Calculated properties

HSEsol run on Rb2IBrF2 (Cmcm) (remark: doubtful: it includes the strain energy of another functional's geometry) finished: energy of mixing from RbIF and RbBrF in the I4/mmm structure = -16.58 meV/atom